DFT results

## H_i in a-InGaZnO4 (quench rate 3 K/ps), mean over 5 sites with 1 In + 1 Zn around the site, Fermi level at the conduction band minimum, against ½H2
HSE06 results
remark: a learned potential made the glass; not checked against measurements
formation energy E_form at net charge -1, using only hydride-type structures at net charge -1: 1.14 eV

## an adlayer of OH on Mo/Si-terminated tetragonal MoSi2(110), 1.25 nm² cell
optB88-vdW//rev-vdW-DF2 results
remark: not checked against measurements
mean energy of formation per adsorbate from H2O(g) and H2(g) at 0.8 per nm²: -0.91 eV
mean energy of formation per adsorbate from H2O(g) and H2(g) at 2.4 per nm²: -0.82 eV
mean energy of formation per adsorbate from H2O(g) and H2(g) at 5.6 per nm²: -0.85 eV

## Cu2O(100) with 5.6 bridging OH per 100 Å² (model for the native oxide on copper), reaction Ru(EtCp)2 → C14H17Ru* + H* (by C-H scission, and then H2O leaves to the gas; Ru(EtCp)2 = bis(ethylcyclopentadienyl)ruthenium) at a full inhibitor layer of (dimethylamino)trimethylsilane (bound by SiMe3(NMe2) + H* → SiC3H9* + C2H7N; 2.8 per nm²), 1.43 nm² cell, gas at 10 Pa
transition-state theory on rev-vdW-DF2//r2SCAN+rVV10 results
remark: not checked against measurements; a surface atom is drawn up, over an unknown barrier; with estimated vibrations
activation energy from the local Arrhenius slope for gaseous product desorption at 250 °C: 1.15 eV
log10 k in s⁻¹ for the product desorption step at 250 °C: 5.4

## gaseous MeOCH2CH2OMe, name: 1,2-dimethoxyethane
binary-encounter-Bethe (BEB) theory on Hartree-Fock orbitals with an ωB97M-V threshold results
remark: not checked against measurements
electron-impact total ionization cross section (TICS) at 10 eV: 0.0240 Å²
electron-impact total ionization cross section (TICS) at 12 eV: 0.431 Å²
electron-impact total ionization cross section (TICS) at 15 eV: 1.35 Å²
electron-impact total ionization cross section (TICS) at 20 eV: 3.84 Å²
electron-impact total ionization cross section (TICS) at 30 eV: 8.28 Å²
electron-impact total ionization cross section (TICS) at 50 eV: 12.4 Å²

## substitutional defect Re_Ti in an unsupported TiS3 sheet one monolayer thick
rev-vdW-DF2 results
remark: depends on the cell's size; such values missed their lab check
trap level Et − Ev (0/-1): 1.17 eV
trap depth Ec − Et (0/-1): -0.88 eV
Fermi-level position of the 0/-1 charge-state transition, with the vacuum level as zero: -4.40 eV

## otherwise unpassivated Si(001)-(2×1) with Ge in the topmost layer, reaction SiH2Cl* → SiHCl* + H* (decomposition of an adsorbed fragment; the group's H moves to a surface Ge atom that is three or more bonds from its site, and its Si atom bonds to a surface Ge atom that is three or more bonds from its site) at the two atoms of one dimer (Ge-SiH2Cl and Ge-Cl), 2.36 nm² cell
r2SCAN+rVV10 results
remark: not checked against measurements; a state with two lone dangling bonds may have a lower, spin-polarized form; other bonds change too
energy change of the reaction: 1.30 eV

## quartz (silica) (space group P3_221), Au_i, net spin 0 μB at charge +1 and 1 μB at charge 0
HISS + one-dimensional multiphonon theory with HSE06 coupling results
remark: one charge is never the lowest (negative U); from an extrapolated curve; near or past the s-wave limit, so it only shows fast capture; such values missed their lab check badly, and real capture can be far faster
electron capture cross section by direct multiphonon emission at 300 K for the defect in charge state +1: 2.2e-13 cm²

## isolated neutral Kr–Ru diatomic system, lowest electronic state found, relative to the separate atoms
scalar-relativistic MP2 results
remark: not checked against measurements
interaction energy at a separation of 0.45 Å: 3300.3 eV
interaction energy at a separation of 0.5 Å: 2349.2 eV
interaction energy at a separation of 0.6 Å: 1284.6 eV
interaction energy at a separation of 0.7 Å: 765.8 eV
interaction energy at a separation of 0.8 Å: 477.0 eV
interaction energy at a separation of 0.9 Å: 300.2 eV

## 10-cation-layer free-standing (11-20) slab of hexagonal wurtzite ZnO (P63mc), with 1 × (3 O replaced by 2 N) on each face per 29 Å² cell
r2SCAN+rVV10 results
remark: not checked against measurements; the k-mesh can miss a band edge
ionisation energy (mean of both faces): 5.19 eV
EA (average of both surfaces): 4.12 eV
computed band-gap energy (counting any surface states): 1.06 eV

## (Sr, Si)-codoped w-GaN with Sr on 4.17% and Si on 4.17% of cation sites, stress-free, one quasi-random Ga44Sr2Si2N48 cell, single domain
r²SCAN results
remark: not checked against measurements
piezoelectric coefficient e33: 0.71 C/m²
piezoelectric coefficient e31: -0.37 C/m²
piezoelectric coefficient e15: -0.31 C/m²
effective e31 of a clamped film: -0.56 C/m²

## gaseous IrCl3(OH), name: trichloro(hydroxo)iridium
ωB97M-V//ωB97X-D3(BJ) results
ground-state multiplicity: 4

## Ir(111): AlH2(N(CH3)3)* -> AlH(N(CH3)3)* + H*
optB88-vdW//rev-vdW-DF2 results
remark: this method puts whole depositions too far uphill; a bond is so stretched that an adsorbate may be little more than its pieces
reaction energy for separately adsorbed reactants and products: -0.03 eV

## RuO4 adsorbed on Ru(10-11)
detailed balance with unit sticking on rev-vdW-DF2 results
remark: this method missed its lab check on binding energies; some starts fell apart, so it may be short-lived
log10 k_des(200 °C) in s⁻¹: -48.8
log10 k_des(300 °C) in s⁻¹: -37.4
log10 k_des(400 °C) in s⁻¹: -29.4

## C (space group Fd-3m), Cd on C's site, charge +1, 3 unpaired electrons, no free-carrier scattering, 1e20 defects/cm³
PBEsol (partly with r2SCAN force constants) + T-matrix and Boltzmann transport results
remark: the same calculation in r2SCAN missed its lab check on dopants that give free carriers; leaves out scattering by the defect's spin or reorientation; from a small supercell, whose images affect the defect strongly
mean phonon-defect scattering rate at 4 THz (force-constant perturbation only): 0.48 ns⁻¹
mean phonon-defect scattering rate at 6 THz (force-constant perturbation only): 2.6 ns⁻¹
mean phonon-defect scattering rate at 8 THz (force-constant perturbation only): 10 ns⁻¹
mean phonon-defect scattering rate at 12 THz (force-constant perturbation only): 260 ns⁻¹
mean phonon-defect scattering rate at 16 THz (force-constant perturbation only): 140 ns⁻¹
mean phonon-defect scattering rate at 24 THz (force-constant perturbation only): 100 ns⁻¹

## gaseous MoH6, name: molybdenum hexahydride
binary-encounter-Bethe (BEB) theory on Hartree-Fock orbitals with an ωB97M-V threshold results
remark: not checked against measurements; Hartree-Fock's electronic state may differ from DFT's
peak electron-impact TICS: 8.31 Å²
peak position of the electron-impact ionization cross section: 66 eV

## Si(100)-(2×1) with the dangling bond of every dimer atom saturated by one F, surface Si atom (bonded to 2 F and 2 Si; 1.5 Å below the adsorbate-free surface's top heavy atom) beside reacted GaMe3 (split into C2H6Ga (on Si) and CH3 (on Si)), coverage 0.85 per nm²
r2SCAN on r2SCAN+rVV10 geometries results
remark: other products may be lower
initial-state Bader charge of Si (no core hole): 1.44 e
Bader atomic charge q(Si) in the core-hole final state, hole charge counted: 0.82 e